Ag4Zn5Al in P4/mmm, (110) surface, 7.9 Å film / DFT-r2SCAN / N(E) within ~0.2 eV of E_F: 0.312 states/eV per atom
Ag₃Ga₂Sr in C2/m, (1 0 0) facet, 14.8 Å slab / r²SCAN+SOC (remark: doubtful: it includes the strain energy of another functional's geometry) / surface energy σ: 0.80 J/m2
SrPt3Si2 in P63/mmc, neutral O interstitial, 36-atom cell / DFT-PBEsol (remark: doubtful) / N(E) within ~0.4 eV of E_F: 0.416 states/eV per atom
NiO₈Pt₃ in R3̄m, freestanding sheet, 1L / DFT (LDA) (remark: doubtful: it includes the strain energy of another functional's geometry) / formation energy from the elements: -0.79 eV atom⁻¹
Ag3Sn in Imm2 / DFT-r2SCAN / N(E) within ~0.2 eV of E_F: 0.286 states/eV per atom / Fermi velocity averaged over the Fermi surface: 10.12 10⁵ m/s
Ti3Nb2Ru5 in P2/m, (110) surface, 5.6 Å film / DFT-r2SCAN / surface energy σ: 2.75 J/m2
GeNi₃Te₂ in P6₃/mmc, freestanding sheet, 1L / rMS-RPBEl (remark: doubtful: it includes the strain energy of another functional's geometry) / formation energy from the elements: -0.31 eV atom⁻¹
Co₃Fe₅ in Im3̄m / DFT-r2SCAN / formation energy from the elements: -0.19 eV atom⁻¹
RhSn₄ in C2/m, neutral Rh_Sn center, in the rhodium-rich limit, using a cell of 30 atoms / DFT-HSE06 (remark: doubtful: it includes the strain energy of another functional's geometry) / formation enthalpy: -0.45 eV
Hg4TeSO8 in P2, sheet, 1 layer / rev-vdW-DF2 / ionization potential: 7.17 eV
C₃Ta₂W in I4/mmm / MACE-MPA-0 (machine-learned potential) / elastic stiffness c44: 149.5 GPa / Voigt-Reuss-Hill Poisson ratio ν_VRH: 0.295 / longitudinal wave velocity of the polycrystalline aggregate: 6.660 km/s / polycrystalline transverse sound velocity: 3.591 km/s / θ_D^el: 537.5 K
FePtSb₂Ti₂ in I4̄2d / HISS / theoretical band-gap energy: 1.68 eV
Mg2PtAl in P63/mmc / EAM (force field) (remark: without LO-TO splitting) / ω_max(Γ): 290 cm⁻¹
Ti2Ta2AlC3 in P3m1 / DFT (LDA) / N(E) within ~0.4 eV of E_F: 0.292 states/eV per atom
Cr₂MoN₂Nb in P4mm, neutral Nb_Cr center (site 2 of 2), relative to the pure elements, supercell of 24 atoms / DFT-r2SCAN / formation enthalpy: 0.03 eV
Mo3Al2C in P4132 / PET-MAD-S 1.6 (machine-learned potential) / formation energy from the elements: -0.21 eV atom⁻¹